When the band of the wag of SiH2 bonded to C and Ge (mixed with the rock of CH3 bonded to Si; one mode per cell) at the reacting site after the step SiH3CH3(g) → SiH2CH3* + H* (at the two atoms of one dimer (bare Si and bare Ge)) on clean Si(001)-2×1 (2.4 nm² cell) is calculated with rev-vdW-DF2 (remark: the product may have lower forms), the ν̃_harm is 647 cm⁻¹.

When the band of the antisymmetric Hf-Cl stretch of Cl bonded to Hf (the lower in wavenumber of 2 such; one mode per cell) at the reacting site after the step Hf-O-H* + HfCl4 → Hf-O-HfCl3* + HCl (earlier: HfCl4 binds at O-H and loses Cl as HCl, then H2O replaces the grafted group's Cl with OH, releasing HCl (three times)) on α-cristobalite SiO2(101) with 4.9 single silanols per nm² (1.6 nm² cell) is calculated with r2SCAN+rVV10 (remark: such values missed their lab check in r2SCAN+rVV10; the product may have lower forms; less sure, as it couples to atoms that were held), the ν̃_harm is 312 cm⁻¹.